monoclinic KSi2P3 (space group #15) by PBE+D3 → formation energy -0.4 eV per atom
cubic lithium iodide by PBE0 → formation energy -1.3 eV per atom [measured: formation enthalpy = -64.8 kcal/mol, or -1.41 eV/atom (single crystal, 298 K)]
trigonal rubidium hexafluorozirconate (Rb2ZrF6) (space group #164) by r²SCAN+rVV10 → formation energy -3.7 eV per atom
orthorhombic yttrium orthoaluminate by B3LYP → formation energy -3.7 eV per atom [measured: formation enthalpy = -1813.4 kJ/mol (perovskite, 298 K)]